First-principles data

Task: estimate the r2SCAN result for a Pb-for-Mo substitution (Pb_Mo) (next to 2 Cu, 8 Mo and 4 Ru) in Mo2RuCu (P4mm) (site fraction 1/16).
Answer: density of states within about 0.4 eV of the Fermi energy 0.888 states/eV per atom

Q: What does MS-B86bl give for the (110) surface of V3Cr5 (P4/mmm) (10.1 Å film)?
A: The E_vac − EF is 4.6 eV.

Q: What does r2SCAN give for a neutral vacant In site (Vac_In) (site 2 of 3) in Ca2In8Ga (P4/mmm) (33-atom supercell)?
A: The average outward breathing displacement of the defect's nearest neighbours is -0.052 Å and the displacement d_max of the most displaced host atom is 0.170 Å.

Task: estimate the r2SCAN result for a neutral vacant Sn site (Vac_Sn) in Cs2BaSn2Te4 (C2/m) (27-atom supercell).
Answer: theoretical largest spacing between adjacent energy levels near the Fermi level 1.155 eV and theoretical energy separation between the highest filled and lowest empty states 0.000 eV

Task: estimate the r2SCAN result for the Sr2HfTe4(010) surface (Pbam) (film thickness 19.7 Å).
Answer: EA 3.6 eV

Q: What does PBEsol+D3 give for Ag3In4Sn (P3m1) (remark: doubtful)?
A: The density of states within about 0.4 eV of the Fermi energy is 0.373 states/eV per atom.

Task: estimate the PET-MAD-S 1.6 (machine-learned potential) result for Al8AsP3Sb4 (R-3m).
Answer: single-crystal elastic constant C44 45.92 GPa, highest Γ-point phonon frequency of the simulation cell 316.4 cm-1, Al2AsSb–Al2PSb mixing energy (R-3m endmembers as reference) 3.893 meV per atom, ν_VRH 0.297, polycrystalline longitudinal sound velocity 5.284 km s⁻¹ and transverse wave speed cT in a polycrystalline solid 2.840 km s⁻¹

Task: estimate the LDA result for the (0001) surface of Nb4VSn2 (R-3m) (13.1 Å film).
Answer: E_vac − EF 3.8 eV

Task: estimate the SevenNet-0 (machine-learned potential) result for a Ta-for-Hg substitution (Ta_Hg) in zinc blende HgS (site fraction 1/16).
Answer: substitutional energy -1.9 eV

Q: What does PBEsol give for a neutral vacant Ir site (Vac_Ir) (site 1 of 3) in La4Ir3Cu (Pmm2) (32-atom supercell)?
A: The density of states within about 0.4 eV of the Fermi energy is 0.622 states/eV per atom.

Q: What does PBEsol give for Mg5NiRh5P (P1) (dopants far apart) (remark: doubtful: the reference from which the result counts may be unsound)?
A: The pair interaction energy (negative = attractive) is 0.097 eV.

Task: estimate the rev-vdW-DF2 result for a neutral Pt-on-Pd antisite defect (Pt_Pd) in PtPdAl (Pnma) (24-atom supercell).
Answer: density of states within about 0.4 eV of the Fermi energy 0.341 states/eV per atom

Task: estimate the HSEsol result for the orthorhombic CaTiO3(001) surface (Pnma) (film thickness 5.3 Å).
Answer: EA 2.6 eV

Task: estimate the HSE12s result for the (100) surface of Cs2RbI3 (Immm) (10.6 Å film) (remark: doubtful: it includes the strain energy of another functional's geometry).
Answer: E_surf 0.1 J/m2

Q: What does r2SCAN give for the (001) surface of Rh2In9 (P21/c) (4.8 Å film)?
A: The E_vac − EF is 4.1 eV.

Q: What does AM05 give for a neutral vacant N site (Vac_N) (next to 2 Hf, 1 Ti and 3 Zr) in HfZr4TiN6 (Pm) (24-atom supercell)?
A: The density of states within about 0.4 eV of the Fermi energy is 0.358 states/eV per atom.